Within PBEsol, CaRhCoP2 (space group I-4m2, #119) (biaxially strained by -0.75% in the (100) plane) is found to have a cell volume per atom of 14.3 A^3/atom.

Cu6V2S4TeSe3 (space group Cm, #8) was studied in r2SCAN, where its cell volume per atom equals 21.0 A^3/atom.

Zr2MoGe2Si4 (space group C222, #21) was studied in PET-OMat-S (machine-learned potential), where its cell volume per atom equals 16.2 A^3/atom.

Within HSE06, Pd15AgSn4 (space group P4/mmm, #123) is found to have a cell volume per atom of 15.9 A^3/atom.